Formula; System; Theory; Remark; Result
amorphous gallium zinc oxide with an atomic Ga:Zn ratio of 5:1; "O atom (bonded to 3 Ga; 3.99 Å from the defect) at an O vacancy holding one H (charge -1; as H on metal; the missing O was bonded to 3 Ga; nearest metals Ga at 1.5 Å, Ga at 1.7 Å, Ga at 2.1 Å, Ga at 3.2 Å and Ga at 3.4 Å)"; HSE06 on r2SCAN geometries; "such values missed their lab check; a learned potential made the glass; metals trap two of the electrons, and in HSE06 such forms are almost never as stable as charge +1"; ¹⁷O quadrupolar coupling constant C_Q 6.02 MHz
amorphous In-Ga-Zn oxide (In:Ga:Zn = 1:1:4); "O atom (bonded to 4 Zn; 3.03 Å from the defect) at an O vacancy holding one H (charge -1; as H on metal; the missing O was bonded to 1 Ga and 2 Zn; nearest metals Ga at 1.9 Å, Zn at 2.0 Å, Zn at 2.5 Å, Zn at 3.5 Å and Zn at 3.6 Å)"; r²SCAN; "such values missed their lab check; a learned potential made the glass; metals trap two of the electrons, and in HSE06 such forms are almost never as stable as charge +1; includes a lasting rearrangement of the glass"; "¹⁷O quadrupolar coupling constant C_Q 1.20 MHz; EFG tensor asymmetry 0.52"
amorphous InGaZnO4 of low density (5.53 g/cm³); O atom (bonded to 2 In and 2 Zn at 2.04 to 2.19 Å), defect-free, quenched sample 3; HSE06 on r2SCAN geometries; "such values missed their lab check; a learned potential made the glass"; ¹⁷O quadrupolar coupling constant C_Q 3.22 MHz
amorphous In-Ga-Zn oxide (In:Ga:Zn = 4:1:1); O atom (bonded to 2 In and 2 Zn at 1.97 to 2.21 Å), defect-free, quenched sample 4; LAK on r2SCAN geometries; "such values missed their lab check; a learned potential made the glass"; ¹⁷O quadrupolar coupling constant C_Q 1.86 MHz
amorphous In-Zn oxide (In:Zn = 1:2); "O atom (bonded to 2 In and 2 Zn; 3.18 Å from the defect) at an O vacancy holding one H (charge -1; as H on metal; the missing O was bonded to 4 In; nearest metals In at 1.9 Å, In at 2.2 Å, In at 2.3 Å, In at 2.7 Å and Zn at 2.9 Å)"; r²SCAN; "such values missed their lab check; a learned potential made the glass; it may ionize in a larger cell; metals trap two of the electrons, and in HSE06 such forms are almost never as stable as charge +1; the sign means little, as η is near 1"; "¹⁷O quadrupolar coupling constant C_Q 2.01 MHz; EFG tensor asymmetry 0.97"
amorphous oxide with a metal composition of In:Ga:Zn = 2:2:1; "O atom (bonded to 1 In, 1 Ga and 1 Zn; 2.23 Å from the defect) at interstitial H (charge +1; as a hydroxyl; nearest metals Ga at 2.4 Å, In at 2.6 Å, In at 2.7 Å, In at 3.0 Å and Ga at 3.3 Å)"; LAK on r2SCAN geometries; "such values missed their lab check; a learned potential made the glass; includes a lasting rearrangement of the glass"; ¹⁷O quadrupolar coupling constant C_Q 3.74 MHz
amorphous indium gallium oxide with an atomic In:Ga ratio of 3:1; "O atom (neighbours In at 2.04 Å (which has 5 O), In at 2.13 Å (6 O), In at 2.14 Å (6 O), Ga at 2.34 Å (4 O); 2.54 Å from the defect) at an O vacancy holding two H (charge 0; as two H on metals; the missing O was bonded to 1 In and 2 Ga; nearest metals Ga at 1.9 Å, Ga at 2.0 Å, In at 2.3 Å, In at 3.2 Å and Ga at 3.2 Å)"; LAK on r2SCAN geometries; "such values missed their lab check; a learned potential made the glass"; "¹⁷O quadrupolar coupling constant C_Q 2.04 MHz; EFG tensor asymmetry 0.43"
amorphous In-Ga-Zn oxide (In:Ga:Zn = 3:1:1); O atom (bonded to 3 In at 2.04 to 2.08 Å), defect-free, quenched sample 1; HSE06 on r2SCAN geometries; "such values missed their lab check; a learned potential made the glass"; ¹⁷O quadrupolar coupling constant C_Q 4.31 MHz
amorphous oxide with a metal composition of In:Ga:Zn = 10:1:1; "O atom (bonded to 3 In and 1 Zn; 3.43 Å from the defect) at interstitial H (charge +1; as a hydroxyl; nearest metals In at 2.5 Å, In at 2.7 Å, Ga at 2.7 Å, In at 2.8 Å and In at 2.9 Å)"; LAK on r2SCAN geometries; "such values missed their lab check; a learned potential made the glass; includes a lasting rearrangement of the glass"; ¹⁷O quadrupolar coupling constant C_Q 1.36 MHz
amorphous oxide with a metal composition of In:Ga:Zn = 4:2:3; "O atom (bonded to 2 In and 2 Zn; 3.73 Å from the defect) at interstitial H (charge +1; as a hydroxyl; nearest metals Zn at 2.3 Å, In at 2.6 Å, In at 2.6 Å, Zn at 2.6 Å and In at 3.0 Å)"; HSE06 on r2SCAN geometries; "such values missed their lab check; a learned potential made the glass; the structure isn't a minimum in HSE06; includes a lasting rearrangement of the glass"; ¹⁷O quadrupolar coupling constant C_Q 2.84 MHz
amorphous oxide with a metal composition of In:Ga:Zn = 2:1:1; "O atom (bonded to 1 In, 2 Ga and 1 Zn; to 2 Ga and 1 Zn without the defect; 3.22 Å from the defect) at an O vacancy holding two H (charge +2; as one H on metal and a hydroxyl; the missing O was bonded to 2 Ga and 1 Zn; nearest metals Ga at 1.8 Å, Ga at 1.9 Å, Zn at 2.1 Å, Ga at 2.5 Å and Ga at 3.7 Å)"; r²SCAN; "such values missed their lab check; a learned potential made the glass"; "¹⁷O quadrupolar coupling constant C_Q -3.59 MHz; EFG tensor asymmetry 0.06"
amorphous In-Ga-Zn oxide (In:Ga:Zn = 1:1:2); O atom (bonded to 3 In and 1 Zn at 2.05 to 2.49 Å), defect-free, quenched sample 5; LAK on r2SCAN geometries; "such values missed their lab check; a learned potential made the glass"; ¹⁷O quadrupolar coupling constant C_Q 3.17 MHz